r2SCAN meta-GGA gives BaOsF6 (space group R-3) (remark: doubtful: the run may have ended in a false, metastable or unconverged electronic or spin state) a wavenumber of the lowest-lying optical phonon at the Brillouin zone centre (negative if imaginary) of -324.1 cm⁻¹.